Simulation summary

formula & theory & remark & result \\
\hline
TaSi2 on InGaAs2(110) & r2SCAN with HSE06 band edges & this method failed a lab check: a barrier's change between two contacts on one III–V crystal; this method failed a lab check: a barrier's change between two nitrides or other such compounds on Si or Ge & n-type barrier height -0.14 eV; p-type barrier height 0.66 eV \\
Cmcm VB(111) on R-3m RbDyO2(10-14) & r2SCAN+rVV10 & - & d$_{min}$ (film–substrate) 1.91 Å; dipole-induced potential shift at the interface 3.88 eV \\